At the DFT (PBEsol) level, the type-B close-packed step edge with a triangular microfacet on the Ti-terminated (111) face of cubic titanium nitride (Fm-3m, cubic) (single-height unreconstructed steps separated by 8.6 Å terraces on (221), edge termination ranked second in stability by PBEsol at the centre of the chemical potential window, lowest coordination number 2 on Ti, 0.33 N atoms missing per period with respect to bulk and terraces, averaged over Ti sites having 3 neighbours out to 2.53 Å) shows an outward displacement from the bulk site (normal to the vicinal surface) of -0.06 Å, a mean change in its bond lengths from the bulk of -3.1 % and a centre of its occupied d states (relative to the Fermi level) of -2.42 eV.
At the HSE06 on r²SCAN geometries level, an In atom (bonded to 5 O; to 6 O without the defect; 2.53 Å from the defect) at an O vacancy with two H 2.1 and 4.1 Å away (charge +2; as one H on metal and a hydroxyl; the missing O was bonded to 1 In and 2 Ga; the metals nearest to the vacant site are Ga at 2.4 Å, In at 2.5 Å, Ga at 2.6 Å, In at 3.2 Å and In at 3.3 Å) in amorphous In-Ga-Zn-O (In:Ga:Zn = 3:2:1) (remark: such values missed their lab check, which had only other elements; a learned potential made the glass; the sign means little, as η is near 1) shows a quadrupole coupling C_Q of ¹¹⁵In of 160 MHz.
At the r²SCAN+rVV10 level, the band of the antisymmetric C-H stretch of CH3 bonded to N (mixed with the C-H stretch of CH3 bonded to N; the 2nd highest in wavenumber of 3 such; 9 modes per cell) at the reacting site after the step Ti(NMe2)4 → Ti(NMe2)3* + NMe2* on bare Ir(111) (1.0 nm² cell) (remark: such values missed their lab check in r2SCAN+rVV10; the product may have lower forms) shows a harmonic wavenumber of the band's lowest mode of 2985 cm-1 and a harmonic wavenumber of the band's highest mode of 3071 cm-1.
According to LC-ωPBE-D3(BJ)/SMD//B3LYP-D4, the aqueous cleavage of the Si-O bond of Si(OH)3-OC(O)CH3 (a cluster model of deposited SiO2) by acid hydrolysis with H3O⁺ (explicit solvation by 3 further H2O, 1 mol dm⁻³ etchant, by an associative mechanism) (remark: this method missed its lab check; probably too high, as the hydronium must stay beside the bond) has a Gibbs energy of the reactant complex relative to the separated reactants (25 °C) of 27.7 kJ/mol, a Gibbs energy of the first transition state relative to the separated reactants (Si-O forms, 25 °C) of 65.6 kJ/mol, a Gibbs energy of the intermediate relative to the separated reactants (adduct, 25 °C) of 50.0 kJ/mol, a Gibbs energy of the second transition state relative to the separated reactants (Si-O breaks and H transfer, 25 °C) of 54.6 kJ/mol and a Gibbs energy of the product complex relative to the separated reactants (25 °C) of 21.3 kJ/mol.
According to hybrid DFT (HSE06), a pair made of sodium on the magnesium site and boron on the magnesium site (Na_Mg–B_Mg) in magnesium oxide (charge -1, spin 1/2, about Cs symmetry, nucleus: O with 1 B at 1.57 Å and 5 Mg at 2.08 to 2.32 Å, 1.57 Å from the atom with the most spin) has an isotropic ¹⁷O hyperfine coupling a of -67.4 MHz, an axial ¹⁷O hyperfine coupling b (A∥ = a + 2b) of -5.53 MHz, a quadrupole coupling eQVzz/h of ¹⁷O of -4.22 MHz, a field-gradient asymmetry η of 0.10, a net spin on the atom (in its Voronoi cell) of 0.043 electrons and a net s spin on the atom (in its PAW sphere) of 0.007 electrons.
At the DFT (r2SCAN) level, dissolved Os in NbN (P-6m2) (rich limits set by the pure elements or spontaneous vacancies, ignoring other compounds) (remark: this method missed its lab check) shows an equilibrium activation energy of diffusion by Nb vacancies, from its most stable site (Nb-rich) of 5.82 eV and an equilibrium activation energy of diffusion by Nb vacancies, from its most stable site (N-rich) of 3.16 eV.
At the RPBE + harmonic transition-state theory on rescaled rev-vdW-DF2 geometries and vibrations level, inward C diffusion at Al-terminated θ-CuAl2(001) (1.4 C atoms/nm², from the lowest-energy site within 2.15 Å below the surface to the lowest-energy site at a depth of 2.15–5 Å) (remark: not checked against measurements) shows a log10 of the rate constant in s⁻¹ (200 °C) of 8.4, a log10 of the rate constant in s⁻¹ (300 °C) of 9.2 and a log10 of the rate constant in s⁻¹ (400 °C) of 9.8.
At the rev-vdW-DF2 level, an ordered monolayer of the silanetriol C12H28O3Si (O-H* + R-Si(OH)3 → O-Si(OH)2R* + H2O, R = dodecyl) on hydroxylated monoclinic HfO2(-111), with 2.3 terminal OH and 2.3 bridging OH per nm² (2.29 molecules per nm², 1 per cell) (remark: this kind of calculation missed its lab check; the silanes aren't cross-linked; protons moved, so the layer isn't quite the equation's product; includes a rearrangement of the surface) shows a monolayer thickness (from the uncoated surface's top atom to the molecules', not counting H) of 7.4 Å.
At the r²SCAN on r²SCAN+rVV10 geometries level, the reaction Si-H + HBr → Si-Br + H2 of one molecule with one Si-H bond in hydrogenated amorphous silicon carbonitride (SiCN:H) with 21% H (modelled as Si46N32C26H28) (at one 1.49 Å bond picked for a low transition state, with the attacked Si bonded to H at 1.49, N at 1.77, C at 2.01 and C at 2.08 Å, and the leaving H to 1 Si) (remark: the same calculation in r2SCAN+rVV10 missed its lab check on reaction energies; the glass is a bond-switching model; this glass's gap and easiest reactions may be those of defects; the molecule splits at another bond first) shows a reaction energy (from the free gas and the empty glass, with the by-product removed to the gas, negative if favourable) of -0.50 eV.
At the r²SCAN+rVV10 level, the reaction Si-O + HBr → Si-Br + H-O of one molecule with one Si-O bond in amorphous SiO2 with one OH group to six Si (modelled as Si36O75H6) (at one 1.61 Å bond picked as typical, with the attacked Si bonded to 4 O, and the leaving O to 2 Si at an angle of 156° to the bond) (remark: not checked against measurements; the glass is a bond-switching model) shows an energy of the molecule beside the bond before it reacts (relative to the free gas and the empty glass) of -0.09 eV.
At the DFT (r2SCAN) level, an additional He atom in a-Ti37Al27C36 (avg. across cells) (remark: not checked against measurements; a cell of the glass isn't fully settled; the settled glass's own saddles weren't calculated, which makes the barrier unsure; a learned potential made the glass) shows a zero-point correction to the activation energy of permeation (from He gas) of 0.07 eV.
According to PBEsol on r²SCAN geometries, rhodium diffusing by the vacancy mechanism in tetragonal AlTiN2 (I4_1/amd, tetragonal) (ordered compound, not a random alloy, X_N–V_N pair (X = migrating atom)) (remark: not checked against measurements; activation energies built on it missed their lab check) has a migration barrier (in all three dimensions) of 3.54 eV and a top of the highest hop in which the guest moves (above the lowest guest-vacancy pair) of 0.85 eV.
According to r²SCAN-D4//ωB97X-D3(BJ), the gas-phase silylation NiCp(NO) + SiH4 → Ni(SiH3)(NO) + CpH (remark: not checked against measurements; spin-contaminated) has a reaction enthalpy at 298 K of 212.7 kJ/mol.
At the hybrid DFT (HSE06) level, an O vacancy near the interface of SiO2 on polar 4H-SiC surfaces (5.2 Å into the amorphous SiO2 from interface 1, the Si face, (0001), of 4H-SiC against SiO2, total charge 0, reaction: Si-Si + a free H atom → Si• + H-Si, or a bridge of H) (remark: one path at one site in one model; more than one step, with one saddle converged; not checked against measurements) shows a reverse barrier of 1.98 eV.
At the r²SCAN on HSE06 geometries level, a pair made of carbon on the boron site and carbon on the boron site (C_B–C_B) in c-boron nitride (charge -1, spin 1/2, about C1 symmetry, nucleus: B with 4 N at 1.55 to 1.59 Å, 2.61 Å from the atom with the most spin) (remark: this charge is never the stable one) shows a quadrupole coupling eQVzz/h of ¹¹B of 0.60 MHz and a net spin on the atom (in its Voronoi cell) of 0.024 electrons.
At the hybrid DFT (HSE06) level, Au on Al's site in ScAl7N8 (Cm) (an ordered alloy, on the 2a site with 4 N neighbours at a mean 1.91 Å) (remark: a charge may not be stable; the carriers may be the host's own; a further charge may be stable) shows a highest stable charge of 4 e.
According to DFT (r2SCAN), one impact of a neutral 5 eV Cl atom on fluorine-terminated silicon (100) in the 2×1 reconstruction (one F at each end of every dimer) (θi = 0°, b = 1.31 Å from Si at −2.5 Å and 0.63 Å from Si at −3.9 Å relative to the top, T_slab = 0 K) (remark: not checked against measurements; one trajectory, not a mean) has a lasting energy change (of the relaxed slab holding the Cl and whatever left it, at rest, over the untouched slab and the free projectile) of -1.78 eV.
According to r²SCAN ΔSCF, an O atom (neighbours In at 2.05 Å (which has 5 O), In at 2.13 Å (6 O), In at 2.17 Å (6 O)) in amorphous In-Ga oxide (In:Ga = 2:1) (defect-free, quenched sample 6) (remark: not checked against measurements; a learned potential made the glass) has a core-level O 1s binding-energy shift (relative to its element's mean in the defect-free film) of -0.23 eV.
According to rev-vdW-DF2, an ordered monolayer of the phosphonic acid C4H11O3P (R-PO(OH)2 → RPO3H* + H*, R = butyl, H* on a surface anion) on bare monoclinic ZrO2(001) (3.73 molecules per nm², 1 per cell) (remark: this kind of calculation missed its lab check; such changes were mostly too negative; the surface may rebuild to a lower form) has a change in work function on coating (the step in the vacuum level, with no band bending) of -1.27 eV.
According to DFT (PBEsol), the Σ3 (111) symmetric tilt grain boundary about the [1-10] axis in CsCl-type RuAl, with Al substituting for Ru (1.62 at/nm² of solute) (remark: not checked against measurements) has a segregation energy from the same sort of site in bulk RuAl (negative if bound) (most stable site) of -0.51 eV.
According to DFT (r2SCAN), Si-site Mo impurity at the basal 90° Shockley partial dislocation with C core in hexagonal silicon carbide (P6_3mc, hexagonal) (4H polytype, Burgers vector 1/3⟨1-100⟩, line along ⟨11-20⟩, glide plane (0001), core structure: glide set, with the double-period reconstruction, one defect per 12.3 Å of line) (remark: this method missed its lab check in Si; an electronic state is unsure) has a binding energy to the dislocation (positive if they attract, Fermi level 0.48 eV above the valence band) of 1.33 eV and a binding energy to the dislocation (positive if they attract, Fermi level 2.4 eV above the valence band) of 2.55 eV.
At the rev-vdW-DF2 level, the band of the O-H stretch of weakly hydrogen-bonded OH bonded to three La (the higher in wavenumber of 2 such; one mode per cell) on hydroxylated hexagonal La2O3(0001), with 10.0 OH per nm² (1.2 nm² cell) (remark: not checked against measurements; one of several forms of this termination) shows an infrared intensity (per cell, field normal to the surface) of 5.7 km/mol.
At the PBEsol on r²SCAN geometries level, Be_i migration in cubic tungsten (Pm-3n, cubic) (remark: the same calculation in r2SCAN missed its lab check) shows an energy of the highest saddle above the substitutional guest of 2.95 eV.
According to r²SCAN ΔSCF on r²SCAN+rVV10 geometries, a C atom (bonded to 3 H and C) of intact adsorbed acetic acid on bare Ta(110) surface (at a coverage of 0.81/nm²) (remark: at best metastable, as a reacted form is lower) has a core-level C 1s binding energy (from the Fermi level, calibrated to one measured line) of 285.46 eV.